DFT results

δ-WN (P-6m2), dilute Zn solute by r2SCAN (remark: it replaces W; with a chemical potential of 0.0 eV for the replaced atom) -> impurity solution energy relative to its pure element -0.91 eV